Simulation summary

According to HSE, Pb3Zr2SnO9 in Pm has a calculated smallest direct gap of 4.147 eV. According to GGA-PBEsol, InAlPSb in R3m has a lowest optical phonon at the zone centre (negative if imaginary) of 49.34 cm⁻¹. At the GGA-PBE level, PtAuSn<sub>8</sub> in C222 (+2.4% biaxial strain in (010), no Poisson relaxation) shows a mean distance to the nearest neighbour of 2.871 Å, a shortest distance from Au to its first shell of neighbours of 2.966 Å and a longest distance from Au to its first shell of neighbours of 2.970 Å. At the GGA-PBE level, 2H-AgGaO2 in P63/mmc (-3.6% biaxial strain in the (0001) plane, other dimensions held) shows an electron effective mass of 0.32 electron masses. According to GGA-PBE, RuCo<sub>4</sub>Si<sub>10</sub> in C2/m (at 8 GPa) has a longest distance from Si to its first shell of neighbours of 2.844 Å and a change in volume of -4.204 %. According to PET-OMAD-S (machine-learned potential), SnGe<sub>2</sub>Pb<sub>2</sub> in R3m (remark: without LO-TO splitting) has a highest zone-center phonon of 233 cm⁻¹. At the PBE+U level, MnAl<sub>2</sub>O<sub>4</sub>F in P3<sub>2</sub> shows a largest spin moment on one atom of 3.940 μB. According to GGA-PBE, Hf<sub>2</sub>Ta<sub>5</sub>C<sub>7</sub> in I4/mmm (+2% strain applied along the [110] axis) has a volume of 11.7 Å³ per atom.